Task: estimate the DFT (r2SCAN) result for monoclinic PdIrCa4 in No. 15.
Answer: interband ε2 (0.5 eV) 54, interband ε2 (0.75 eV) 43, interband ε2 (1 eV) 31, interband ε2 (1.25 eV) 21, interband ε2 (1.5 eV) 16 and interband ε2 (2 eV) 11

Task: estimate the r²SCAN+rVV10 result for monoclinic Ta3K2Cl9 in No. 12.
Answer: electrons per atom (filled shells, K 3p) 6.0, band centre from the valence band top (filled shells, K 3p) -13.82 eV, electrons per atom (filled shells, Ta 5d) 3.5, band centre from the valence band top (filled shells, Ta 5d) -3.20 eV, electrons per atom (filled shells, Cl 3p) 5.4 and band centre from the valence band top (filled shells, Cl 3p) -4.52 eV

Task: estimate the r²SCAN+rVV10 result for C16H20Gd2O20S2 in P-1.
Answer: Curie Weiss temperature 0.036 K

Task: estimate the r²SCAN+rVV10 result for rhombohedral BiIn2Ag in No. 160.
Answer: shear modulus 12.7 GPa, Young's modulus 35.3 GPa, Poisson ratio 0.39, density 8.57 g/cm³, hydrostatic bulk modulus 53.4 GPa and universal anisotropy index 0.84

Q: What does r²SCAN+rVV10 give for orthorhombic Au2BaAs4 in No. 70?
A: The mean Bader basin volume (Ba) is 27.0 Å³, the mean Bader basin volume (Au) is 27.5 Å³ and the mean Bader basin volume (As) is 23.1 Å³.

Q: What does DFT (r2SCAN) give for LaNiZnAl in R3m?
A: The states at the Fermi level is 0.80 per eV per atom.

Task: estimate the DFT (r2SCAN) result for monoclinic Ga3Ti4Hf2N3 in No. 15.
Answer: calculated band gap with spin-orbit coupling 0.00 eV

Task: estimate the DFT (r2SCAN) result for ScHfPd2 in P4/mmm.
Answer: unscreened plasma energy of free electrons 6.17 eV, least unscreened plasma energy over polarisations 6.03 eV, lowest plasmon 11.62 eV, plasmonic quality −ε1/ε2 at 633 nm 0.95, sunlight absorbed by an opaque piece 37 % and daylight through a 10 nm film 57 %